Task: estimate the hybrid DFT (HSE06) result for the nickel interstitial in aluminium antimonide in F4̄3m (remark: a lower state may be missing; this method missed its lab check).
Answer: highest stable charge state 1 e

Task: estimate the hybrid DFT (HSE06) result for W on Al's site in GaAl7N8 in Cm (an ordered alloy, on the 4b site with 4 N neighbours at a mean 1.89 Å).
Answer: highest stable charge state 3 e